Calculated properties

At the BSE on r2SCAN level, AgPS in Pnma shows a S K-edge XLD of 0.33 Mb and a BSE depth of the lowest-energy S K-edge XAS peak below the CBM of -0.5 eV.

According to r2SCAN with the gap of HSE06, with independent particles, BaY2ZnO5 in Pnma, no. 62 has a largest principal static electronic refractive index n(0) of 1.99 and an oscillator energy in the single-oscillator model of refractive index dispersion of 10.1 eV.

At the r2SCAN+rVV10 level, MgAl2SiN4 in Pmn2_1, no. 31 shows an enthalpy of formation of -1.55 eV atom⁻¹.

According to G0W0 with spin-orbit coupling, Mg2SnSiN4 in I-42m, no. 121 has a calculated E_gap of 3.09 eV.

At the Boltzmann equation in r2SCAN+U level, GaCrO3 in C2/c (remark: without scattering by spins) shows a lattice thermal conductivity anisotropy κ_max/κ_min at 300 K (r2SCAN+U, BTE) of 1.24, a minimum over directions of the lattice thermal conductivity κl at 300 K from Boltzmann transport using r2SCAN with a Hubbard U correction of 15.01 W/m-K and a r2SCAN+U direction-averaged lattice thermal conductivity κL at 300 K of 16.4 W/m-K.

According to r²SCAN, WFeB in Pnma, no. 62 has a bulk modulus B of 287 GPa.

According to r²SCAN, Ti2GaC MAX phase in P63/mmc has a root-mean-square Fermi speed ⟨v_F²⟩^(1/2) of 4.97 10⁵ m/s, a plasma frequency for light polarized along a of 4.55 eV, an ωp,b of 4.55 eV and a Drude plasma frequency for E ∥ c of 1.96 eV.

At the r²SCAN level, Rh3Te2 in Cmcm shows a density of 10.39 g/cm³, a decomposition energy (negative if stable) of 36 meV/atom, a crystal binding energy relative to isolated atoms of 4.44 eV atom⁻¹ and a DOS at the Fermi level of 0.63 per eV per atom.